First-principles data

When CsV2F7 (Cmcm) is calculated with r2SCAN+rVV10, the rigidity modulus is 24 GPa and the Young's modulus is 61 GPa.
We ran r2SCAN meta-GGA on the lanthanum scandium antimonide LaScSb (I4/mmm) and found that its formation energy from the elements is -1.04 eV/atom.
When CsLiSO4 (P63) (gap: HSE06, wavelength: 589, thickness: 500) is calculated with an independent-particle absorption spectrum (r2SCAN, shifted to HSE06's gap), the calculated energy of the absorption threshold above the fundamental gap is 1.18 eV, the difference in optical absorption threshold between polarizations is 0.07 eV, the linear absorption coefficient at a wavelength of 589 nm is 0.00 per μm, the theoretical maximum solar cell efficiency for a film 500 nm thick is 0.0 % and the Abbe number (ν_d) is 79.7.
We ran r2SCAN+U on the lithium iron fluoride LiFe2F6 (P2) (remark: the magnetic order is undecided) and found that its maximum magnetic moment on an individual atom is 4.08 μB, its magnetization is 0.46 T and its energy of the lowest non-ferromagnetic order relative to the ferromagnetic state is -20 meV per magnetic atom.
We ran r2SCAN+U on the manganese aluminum oxide MnAl2O5 (C2/c) and found that its calculated energy gap is 1.49 eV.
We ran DFT (PBE) on Sc2PdIn (Fm-3m) and found that its ρ_calc is 6.30 g/cc, its formation energy with respect to competing phases is 77 meV/atom, its crystal binding energy relative to isolated atoms is 4.18 eV/atom and its electronic DOS g(E_F) is 0.76 per eV per atom.
When the lead mercury fluoride PbHgF4 (I41/amd) is calculated with HSE06 hybrid DFT, the calculated minimum direct energy gap is 4.08 eV.
When TiAs2S5 (C2/m) (spin polarisation off) is calculated with vdW-DF-cx, the formation energy from the elements is -0.58 eV/atom.
We ran r2SCAN meta-GGA on the lithium scandium niobium carbide Li4Sc2Nb2C3 (P-3m1) and found that its maximum magnetic moment on an individual atom is 0.11 μB, its magnetization is 0.04 T, its absolute value of the spin polarization at E_F is 1 % and its energy of the lowest non-ferromagnetic order relative to the ferromagnetic state is 18.2 meV per magnetic atom.
We ran DFT (PBE) on RbIF6 (R-3m) and found that its magnetization M is 0.00 μ_B/atom.
When Fe7GaN2 (Fm-3m) is calculated with r2SCAN meta-GGA, the maximum magnetic moment on an individual atom is 3.18 μB, the magnetization is 1.86 T, the absolute value of the spin polarization at E_F is 73 % and the energy of the lowest non-ferromagnetic order relative to the ferromagnetic state is 24 meV per magnetic atom.
We ran PBEsol+U+V (U and V by linear response) on the iron tungsten chloride FeWCl5 (C2/m) (element: W) and found that its largest magnetic moment on any atom calculated with PBEsol+U+V is 3.58 μB.